formula	symmetry	system	theory	remark	result
Ir$_{2}$LaCa	Fm$\bar{3}$m	-	PBEsol	-	ΔH$_{f}$ -0.3 eV atom⁻¹
NiRu$_{2}$W	I4/mmm	lattice fixed to that of WCo$_{2}$Ni	SevenNet-0 (machine-learned potential)	without LO-TO splitting	highest-frequency Γ mode without LO–TO splitting 277 cm^-1